With HSE06-D3(BJ)//r2SCAN+rVV10, we obtain for a neutral Si atom on Al's site in clean AlAs(001)-c(4×4)β (1.28 nm² cell) (remark: r2SCAN+rVV10 missed its lab check) a segregation energy from the ninth atomic layer to the third atomic layer (negative if favourable) of -1.01 eV, a segregation energy from the ninth atomic layer to the fifth atomic layer (negative if favourable) of -0.42 eV and a segregation energy from the ninth atomic layer to the seventh atomic layer (negative if favourable) of -0.21 eV.